Calculated properties

- Al impurity at the coincidence-matched Ru(0001)/bilayer-graphene heterointerface, area per solute 0.82 nm², commensurate at 13:16 surface cells, twist angle of 13.9°, in-plane strains of -1% and -1% in the graphene: RPBE+D4 (remark: the same calculation in r2SCAN missed its lab check; an idealized interface, with no sites tried inside the graphene; its dispersion energy is unsure; its electronic state is unsure) Rice–Wang ΔW_sep per solute atom (solute on the graphene fracture surface, < 0 if embrittling) 4.41 eV
- freestanding (010)-oriented film of θ-phase Al2O3 (C2/m, 10 cation layers thick), planes indexed using lattice constants 11.8, 2.9, 5.6 Å, after adsorption of 3 HF on each face of the 64 Å² cell: one-shot HSE06 on r2SCAN+rVV10 orbitals and geometries (remark: not checked against measurements; sensitive to the arrangement of H; the k-mesh can miss a band edge) ionisation potential averaged over the two faces 9.13 eV, mean electron affinity of the two faces 2.86 eV, calculated band gap (counting any surface states) 6.27 eV
- the reaction Mo((CH3)3CN)2(N(CH3)2)2* → Mo((CH3)3CN)(N(CH3)2)2* + (CH3)3CN* on Si-terminated tetragonal MoSi2(112) precovered with 2.4 N(CH3)2 per nm², 1.65 nm² cell: harmonic transition-state theory on RPBE//rev-vdW-DF2 (remark: the surface itself rearranges; the layer rearranges into a higher form than its reference, and a lower one may exist; may be too fast, as any rise to the separated fragments isn't counted) log10 of the reactive sticking probability at 300 °C, assuming no blocking by the layer -52.8
- the aqueous oxidation of the Ge-H bond of Ge(GeH3)2(OH)-H (a cluster model of germanium) by HO2⁻, 3 further explicit waters, etchant at 1 mol/L, one-step oxidation: LC-ωPBE-D3(BJ)/SMD//B3LYP-D4 (remark: this method missed its lab check) TS free energy vs. isolated reactants (Ge-O and H-O made, Ge-H and O-O broken, with H transfer) at 25 °C 141.2 kJ/mol
- gas-phase protolysis Rh(EtCp)(chd) + HI → Rh(chd)I + EtCpH, EtCpH: 1-ethylcyclopentadiene, chd: 1,3-cyclohexadiene: PW6B95-D3(BJ)//ωB97X-D3(BJ) (remark: the same calculation in ωB97M-V missed its lab check on activation energies; the saddle lies below the separated products) enthalpy barrier at 298 K with respect to the free reactants on the singlet potential energy surface 44.9 kJ/mol
- a free-standing (110) film of 6 cation layers cut from tetragonal (P42/nmc) ZrO2, indexed on a 3.6 × 3.6 × 5.2 Å cell, with 1 × (O replaced by 2 Cl) on each face per 26 Å² cell: PBEsol on r2SCAN+rVV10 geometries (remark: not checked against measurements; the bare film is only metastable; it may have no barrier to the lower form; only metastable) substitution energy per O replaced with 2 Cl, relative to the clean slab, with HCl as reactant and H2O as by-product (negative if exothermic) -1.395 eV
- Os3(CO)10ClH in the solid state, crystalline molecular solid, P-1 symmetry, primitive-cell Z = 2: rev-vdW-DF2 calculated density 3.570 g/cm³, lowest Γ-point optical phonon wavenumber 15 cm⁻¹
- monoclinic HfO2 (space group P21/c, #14), titanium–scandium defect pair (Ti_Hf–Sc_Hf), charge 0, spin 1/2, about C1 symmetry, nucleus: O with 2 Hf at 2.15 to 2.23 Å and 1 Sc at 2.19 Å, with the most spin: DD-PBE0 on HSE06 geometries (remark: a lower, rearranged state exists) isotropic ¹⁷O hyperfine constant A_iso -42.1 MHz, ¹⁷O anisotropic HFCC A_aniso (A∥ = A_iso + 2A_aniso) -118 MHz, nuclear quadrupole coupling constant of ¹⁷O -13.8 MHz, local spin population from Voronoi analysis 0.787 electrons
- gaseous CoCl2(NMe3), name: dichloro(trimethylamine)cobalt: G0W0@ωB97X-D3(BJ)//ωB97X-D3(BJ) (remark: not checked against measurements) ionisation energy of occupied level 13, counted from the highest, degenerate levels grouped 12.8 eV, ionisation energy of occupied level 14, counted from the highest, degenerate levels grouped 12.8 eV, ionisation energy of occupied level 15, counted from the highest, degenerate levels grouped 13.4 eV, ionisation energy of occupied level 16, counted from the highest, degenerate levels grouped 14.0 eV, ionisation energy of occupied level 17, counted from the highest, degenerate levels grouped 14.2 eV, ionisation energy of occupied level 18, counted from the highest, degenerate levels grouped 14.2 eV
- an extra Mo atom in amorphous GeSe, charge +5, Fermi level at mid-gap, mean over cells' lowest sites: HSE06 on r2SCAN geometries (remark: not checked against measurements; a learned potential made the glass) solution energy referenced to the isolated Mo atom -2.65 eV
- ZnInGaO4 (space group R3m), La on Zn's site, ordered model, charge +1, no free-carrier scattering, averaged over directions: r2SCAN + T-matrix and Boltzmann transport (remark: this method missed its lab check on dopants that give free carriers; the defect's scattering is probably a little low; the real, disordered material conducts heat much less well) critical defect concentration for a 50% drop in κ_L at 300 K 1.5e+20 cm⁻³
- GaF3(01-12) with an extra GaF3 formula unit, reaction Ga* + 3 F* + 2 HI(g) → GaFI2(g) + 2 HF(g) at the added Ga atom (originally bonded to 6 F), 2.01 nm² surface cell: RPBE//r2SCAN+rVV10 (remark: r2SCAN+rVV10 missed its lab check on which materials etch) overall ΔE per removed atom -0.24 eV
- isolated Cr adatom on an unsupported 1T-PtSe2 monolayer: DFT-HSE06 (remark: the same atoms are lower as another defect; such sites, shapes and spins missed their lab check) Δz of Cr above the outermost atomic plane (q = 0) 1.07 angstrom, Cr Bader charge, charge state 0 0.90 e, μ_spin, net, at charge -1 3 μB, shortest Cr–Se bond length, charge state -1 2.30 angstrom, Cr Bader charge, charge state -1 1.08 e
- Ga2O3 in the amorphous phase, O vacancy with one H 3.0 Å away (charge 0; as H on metal; the missing O was bonded to 3 Ga; the metals nearest to the vacant site are Ga at 1.2 Å, Ga at 1.8 Å, Ga at 2.5 Å, Ga at 3.1 Å and Ga at 3.2 Å): LAK on r2SCAN geometries (remark: not checked against measurements; a learned potential made the glass; this form is never the stable one in HSE06) standard deviation of the full EPR spectrum due to In, Ga and H hyperfine splittings 97.0 mT, standard deviation of the full EPR spectrum due to In, Ga and H hyperfine splittings excluding the largest-contributing nucleus 14.5 mT, normalized participation ratio of the spin density (~180-atom cell) 0.034
- amorphous indium gallium oxide with an atomic In:Ga ratio of 1:2, 12 O atoms (those within 4 Å of the defect) at an O vacancy (charge 0; the missing O was bonded to 2 In and 2 Ga; nearest metals Ga at 1.5 Å, In at 1.8 Å, In at 2.2 Å, Ga at 2.5 Å and Ga at 3.7 Å): DFT-r2SCAN (remark: not checked against measurements; a learned potential made the glass) mean O 1s ΔBE (initial state, same atoms, defective minus defect-free) 0.04 eV
- zinc blende AlAs, tellurium–silicon defect pair (Te_As–Si_Al), charge 0, C3v symmetry, local vibrational mode: the highest of 3, 2-fold degenerate, in a phonon gap: DFT-r2SCAN (remark: its lab check passed, but had no case like this) change in harmonic wavenumber when the defect's silicon-28 atom is replaced by silicon-30 -3.1 cm⁻¹
- bare Ir(111), band of the bend of CH bonded to two C and Co (the 2nd highest in wavenumber of 6 such; one mode per cell) at the reacting site after the step CoCp(CO)2 → Co(C5H5)(CO)* + CO*, 1.0 nm² cell: r2SCAN+rVV10 (remark: such values missed their lab check in r2SCAN+rVV10; the product may have lower forms) ν̃_harm 1273 cm⁻¹, harmonic wavenumber with deuterium substituted for hydrogen 999 cm⁻¹
- zinc blende Zn0.67Mg0.33O doped with Sc on 8.33% of cation sites, charge-compensated by cation vacancies on 4.17% of cation sites, stress-free, Zn26Mg16Sc4O48 SQS supercell, one configuration: r2SCAN+rVV10 mean Zn charge state from Bader partitioning, positive for electron loss 1.26 e, mean Mg charge state from Bader partitioning, positive for electron loss 1.73 e, mean Sc charge state from Bader partitioning, positive for electron loss 2.00 e, mean O charge state from Bader partitioning, positive for electron loss -1.43 e
- N,F-codoped polar orthorhombic Hf0.5Zr0.5O2 (Pca2_1) with N on 3.12% and F on 3.12% of the anion sites, stress-free, Hf16Zr16O60N2F2 SQS supercell, one configuration: DFT-r2SCAN (remark: not checked against measurements) a 5.267 angstrom, unit-cell parameter b 5.058 angstrom, c-axis lattice constant 5.094 angstrom
- IrAl (space group Pm-3m), Nb migration by the vacancy mechanism, on Ir's site, paired with a vacancy of Ir: optB86b-vdW on r2SCAN geometries (remark: not checked against measurements; an upper bound; activation energies built on it missed their lab check) E_m (3D) 4.49 eV, maximum saddle-point energy of the dopant-moving jumps, with the lowest dopant–vacancy pair as zero 3.16 eV
- amorphous indium gallium oxide with an atomic In:Ga ratio of 1:5, O atom (bonded to 3 Ga; 2.93 Å from the defect) at an O vacancy holding one H (charge -1; as H on metal; the missing O was bonded to 1 In and 2 Ga; nearest metals Ga at 1.6 Å, Ga at 2.0 Å, In at 2.2 Å, Ga at 3.3 Å and Ga at 3.3 Å): LAK on r2SCAN geometries (remark: such values missed their lab check; a learned potential made the glass; metals trap two of the electrons, and in HSE06 such forms are almost never as stable as charge +1) ¹⁷O quadrupole coupling C_Q (eQV_zz/h) 5.28 MHz
- amorphous gallium zinc oxide with an atomic Ga:Zn ratio of 1:1, O atom (bonded to 1 Ga and 2 Zn at 1.80 to 1.95 Å), quenched structure 4, no defects: LAK on r2SCAN geometries (remark: such values missed their lab check; a learned potential made the glass) ¹⁷O quadrupole coupling C_Q (eQV_zz/h) 4.83 MHz
- α-cristobalite SiO2(101) with 4.9 single silanols per nm², O atom (in CH3AlClO3; bonded to 2 O) of the adsorbed product of the step O-AlMeCl* + O3 → O-AlCl(CH2-OOOH)* (earlier: AlMe2Cl monomer binds at O-H and loses Me as CH4), coverage 0.61 per nm²: r2SCAN on r2SCAN+rVV10 geometries (remark: the product may have lower forms; less sure, as electrons probably drifted into a level that the hole pulls down) Bader charge of O with the core hole (hole charge included) 0.06 e, extra electrons in the adsorbate's Bader volumes with the core hole relative to the ground state (overestimate of charge transfer) 0.14
- gaseous AlMe2(NSi2H6), name: (disilylamido)dimethylaluminium: G0W0@ωB97X-D3(BJ)//ωB97X-D3(BJ) (remark: not checked against measurements) ionisation energy of occupied level 14, counted from the highest, degenerate levels grouped 25.3 eV
- hafnon (HfSiO4), phosphorus–boron defect pair (P_Si–B_Si), charge -1, spin 1/2, about C1 symmetry, nucleus: O with 1 P at 1.68 Å and 2 Hf at 2.11 to 2.14 Å, 1.68 Å from the atom with the most spin: r2SCAN on HSE06 geometries (remark: this charge is never the stable one) nuclear quadrupole coupling constant of ¹⁷O -4.16 MHz, local spin population from Voronoi analysis 0.164 electrons
- (2×1)-reconstructed Si(100) surface with one Si–OH and one Si–H per dimer, all Si–OH on the same side of the row, Ti atom (in C4H12O4Ti; bonded to 4 O, and to O of the surface) of reacted Ti(OMe)4 (turned into C4H13O5Ti (with OH from the slab, on Si)), θ = 0.85 nm⁻²: r2SCAN ΔSCF on r2SCAN+rVV10 geometries (remark: not checked against measurements; the surface is metastable, as it has a lower form; other products may be lower; less sure for a transition metal in a compound) initial-state part of the Ti 2p3/2 shift (relative to Ti bonded to 4 O in gaseous Ti(OMe)4) 0.88 eV
- wurtzite GaN, indium–cadmium defect pair (In_Ga–Cd_Ga), charge 0, spin 1/2, about Cs symmetry, nucleus: Ga with 4 N at 1.93 to 1.95 Å, 1.95 Å from the atom with the most spin, mean of 2 alike: DD-PBE0 on HSE06 geometries (remark: the isotropic part lacks core polarization) gallium-69 contact hyperfine constant -75.2 MHz, axial hyperfine coupling constant b of ⁶⁹Ga (with A∥ = a + 2b) 1.43 MHz
- Ge(100)-(2×1), with one OH and one H on each dimer, and every OH on the same side of the row, etch step (*Ge)2(*GeH)Ge(OH) + HF(g) + HF(g) → (*Ge)2GeF(OH) + *GeH2 + HF(g) (HF breaking the Ge-Ge dimer bond, with a second HF as the proton's relay), at the Ge that starts bonded to O at 1.80, Ge at 2.44, Ge at 2.45 and Ge at 2.51 Å, whose 2.51 Å bond breaks, 1.28 nm² cell: RPBE//r2SCAN+rVV10 (remark: not checked against measurements) coadsorption energy E_coads of both reactant molecules (negative = bound) -0.94 eV, ΔE (separated reactants → separated products) -0.04 eV, ΔE_rxn from isolated reactants to adsorbed products (before desorption) -0.10 eV, energy required to desorb the volatile reaction product 0.06 eV
- amorphous Al2SiO5, one Ne atom, at one cell's bottleneck, in a ring of 3 Al, 3 Si and 6 O atoms, centred 1.69 Å from the nearest atom of the undisturbed glass, closest contact Ne to O 2.36 Å: transition-state theory on r2SCAN+rVV10 (remark: not checked against measurements; a learned potential made the glass; uncertain by an order of magnitude or more; a real film may be far more permeable) log₁₀[P/(mol m⁻¹ s⁻¹ Pa⁻¹)] (that cell, dilute gas, 25 °C) -33.3, log₁₀[P/(mol m⁻¹ s⁻¹ Pa⁻¹)] (that cell, dilute gas, 200 °C) -26.2, log₁₀[P/(mol m⁻¹ s⁻¹ Pa⁻¹)] (that cell, dilute gas, 400 °C) -22.5, log₁₀[P/(mol m⁻¹ s⁻¹ Pa⁻¹)] (that cell, dilute gas, 900 °C) -18.8
- unpassivated tetragonal W2N(001) slab with the β-Mo2N structure, ordered monolayer of the amine C12H27N (R-NH2 → RNH2*, R = dodecyl), grafting density 3.64 molecules/nm², 2 per simulation cell: r2SCAN+rVV10 on rev-vdW-DF2 geometries (remark: not checked against measurements; the uncoated surface has a lower, rebuilt form) SAM formation energy per molecule vs the unfunctionalized surface and gas-phase precursor (negative if exothermic) -2.44 eV
- amorphous multicomponent oxide with In, Ga and Zn cations in a mole ratio of 3:2:1, O atom (bonded to 1 In, 1 Ga and 2 Zn; 3.70 Å from the defect) at interstitial H (charge -1; as a hydroxyl; nearest metals Ga at 2.5 Å, In at 2.6 Å, Zn at 2.6 Å, Zn at 3.0 Å and In at 3.1 Å): DFT-r2SCAN (remark: such values missed their lab check; a learned potential made the glass; it may ionize in a larger cell; metals trap two of the electrons, and in HSE06 such forms are almost never as stable as charge +1; includes a lasting rearrangement of the glass) ¹⁷O quadrupole coupling C_Q (eQV_zz/h) 2.42 MHz, asymmetry η_Q of the quadrupole coupling tensor 0.19
- vacuum-separated Hf0.5Zr0.5O2 (101) slab containing 6 cation planes and constructed from the tetragonal structure (space group P42/nmc), indexed on a 3.6 × 3.6 × 5.2 Å cell, Hf and Zr in alternate planes, 1×2 cell, bare, doped with 2 La for Hf and 1 O vacancy per 90 Å² cell, dopants in the middle layers: PBEsol on r2SCAN+rVV10 geometries (remark: not checked against measurements; the doped film is only metastable) reaction energy for La doping that consumes hexagonal La2O3 and yields monoclinic HfO2 0.038 eV per La